TaMo [P4/nmm] by DFT (PBE) => density of states within about 0.2 eV of the Fermi energy 0.603 states/eV per atom, average Fermi velocity 7.064 10⁵ m/s, ħω_p (directional average) 7.300 eV, ωp (basal plane) 7.461 eV, Drude ħω_p (c-axis component) 6.968 eV, ρ0λ averaged over transport directions 7.362 10⁻¹⁶ Ω m²
Ga [Cmce], +1% uniaxial strain along [010] by PW91 => density of states within about 0.2 eV of the Fermi energy 0.211 states/eV per atom, average Fermi velocity 7.953 10⁵ m/s
CsCl-type MnNi, -4.5% uniaxial strain along [111], other dimensions held by DFT (PBEsol) => density of states within about 0.2 eV of the Fermi energy 0.858 states/eV per atom, average Fermi velocity 3.248 10⁵ m/s, spin polarization P close to the Fermi level -50.10 %, largest local spin magnetic moment μ_spin 3.256 μ_B, energy relative to the unstrained structure 29.80 meV/atom, uniaxial stress (+ tensile, − compressive) -18.78 GPa
BiLa₂MgO₆ [R3̄, #148] by revPBE+D3(BJ) => density of states within about 0.2 eV of the Fermi energy 0.445 states/eV per atom